Calculated properties

| compound | symmetry | case | theory | calculated energy gap [eV] |
|---|---|---|---|---|
| CsSrBr3 | P1 | at 1 GPa | GW (G0W0 from PBE) | 6.3 |
| monoclinic Pd2Ni2GeSi3 | Pm | (001) biaxial strain, ε = -1.5% | rSCAN | 0.0 |